Calculated properties

The (110) facet of AuBaScTe3 (Cmcm) (4.2 Å film) was studied in HSEsol (remark: doubtful: the cells may differ in a second way, such as a distortion that only some of them made, so their differences needn't come from the stated change), where its E_vac − E_VBM equals 4.9 eV.
ScAg2InO4 (P-3m1) was studied in HSE, where its lattice parameter a equals 3.255 Å, its unit-cell edge length c equals 12.48 Å, its density equals 6.371 g/cm3, its average nearest-neighbor distance ⟨dNN⟩ equals 2.095 Å and its shortest interatomic distance equals 2.073 Å.
The S_F defect (6-fold site) in layered perovskite F4K2Zn (1 in 20) was studied in GGA-PBEsol, where its substitution energy equals 5.6 eV.
Within HISS, a 2D sheet of Cl2MoO2 (Cc) (2 layers) is found to have an E_vac − E_VBM of 9.5 eV.
The neutral Cd_Zn defect (site 2 of 2) in BeCdS4Zn2 (R3m) (32-atom cell) was studied in optPBE-vdW, where its computed maximum gap around the Fermi energy equals 1.779 eV and its computed HOMO-LUMO gap equals 1.779 eV.
Within GAM, Zr2Ir2CoNiAl2 (P-4m2) is found to have a volume of 15 Å^3/atom.
Within GGA-PBEsol, Ta substituting for W in ZnWN2 (P63mc) (1 in 8) is found to have a substitution energy of -0.9 eV.
The (010) facet of Mo3V (Immm) (8.7 Å film) was studied in r²SCAN, where its computed band gap Eg equals 0.0 eV.
The (110) facet of LaSb (P4/mmm) (11.7 Å film) was studied in r2SCAN+rVV10 (remark: doubtful), where its density of states N(E) averaged over approximately EF ± 0.2 eV equals 0.413 states/eV per atom.
Within HSE, the (001) facet of GeO6Ti2 (P4_2/mnm) (17.6 Å film) is found to have a computed band gap Eg of 3.0 eV.
The (100) surface of Zr2Al3 (Fdd2) (9.6 Å film) was studied in r²SCAN, where its vacuum work function equals 3.9 eV.
A (101) thin film of GaPt3 (about 9 Å thick, with Pd for the outermost Pt) was studied in r²SCAN, where its density of states N(E) averaged over approximately EF ± 0.2 eV equals 0.644 states/eV per atom.
Rh substituting for Ir in D019 WIr3 (P63/mmc) (1 in 18) was studied in HSEsol, where its density of states N(E) averaged over approximately EF ± 0.4 eV equals 0.428 states/eV per atom.
Within vdW-DF3-opt1, the (110) facet of SeTeY2 (P4mm) (8.7 Å film) is found to have a vacuum work function of 3.0 eV.
Within vdW-DF3-opt1, the (10-10) facet of BaO8TiV2 (P-3m1) (14.3 Å film) (remark: doubtful: it includes the strain energy of another functional's geometry) is found to have a surface formation energy of 1.3 J/m².
The (10-10) facet of AgInNi2 (P-3m1) (14.6 Å film) was studied in DFT-LDA, where its computed band gap Eg equals 0.0 eV.
The (11-20) facet of AlIn3O6 (P-6m2) (6.8 Å film) was studied in HISS, where its electron affinity (EA) equals 4.0 eV.
Within MS0, AuRbS2Se (C2/c) is found to have a conduction-band effective mass of 0.63 m0.
The (100) surface of SnTe5 (P2/m) (21.9 Å film) was studied in GGA-PBEsol, where its vacuum work function equals 5.0 eV.
Within HSE, Ge14SiSn (P3m1) is found to have a ΔHf of 0.0 eV/atom.
The (001) surface of Zr2Zn3 (Cmcm) (6.3 Å film) was studied in r2SCAN+SOC (remark: doubtful: it includes the strain energy of another functional's geometry), where its surface formation energy equals 1.7 J/m².
Within GGA-PBEsol, the Ga_Si defect (next to 4 C) in CSi2 (I-4m2) (1 in 20) is found to have a density of states N(E) averaged over approximately EF ± 0.4 eV of 0.191 states/eV per atom.
Within MS-B86bl, CoHfMoTi (F-43m) (remark: doubtful: it includes the strain energy of another functional's geometry) is found to have a ΔHf of -0.2 eV/atom.
InSe6TlZn3 (R3) was studied in GGA-PBEsol, where its c33 equals 84.02 GPa, its c44 equals 15.79 GPa, its max. Γ phonon freq. (computed cell) equals 235.2 cm-1, its mixing enthalpy with respect to R3 Zn3In2Se6 and R3 Zn3Tl2Se6 equals 0.399 meV/atom, its Poisson's ratio νH in the Hill approximation equals 0.291 and its polycrystalline longitudinal elastic wave velocity vl equals 3.431 km s⁻¹.